orthorhombic NaLiUO4 (Pnma); DFT (r2SCAN); formation energy per atom -2.87 eV per atom
orthorhombic SnOsS (Pmn2_1); DFT (r2SCAN); formation energy per atom -0.21 eV per atom
rhombohedral LiOsBe3Si (R3m); DFT-PBEsol; formation energy per atom -0.26 eV per atom
rhombohedral yttrium monoselenide (R3m); DFT (r2SCAN); formation energy per atom -2.00 eV per atom
CsRh2As2 (I4/mmm); DFT-PBEsol; formation energy per atom -0.62 eV per atom
trigonal Pb5Sb2Te5 (P3m1); r²SCAN+rVV10; formation energy per atom -0.37 eV per atom
hexagonal RbLiSiF6 (P6_3mc); DFT (r2SCAN); formation energy per atom -3.36 eV per atom
tetragonal lithium nitridovanadate (P4_2/nmc); DFT (r2SCAN); formation energy per atom -0.91 eV per atom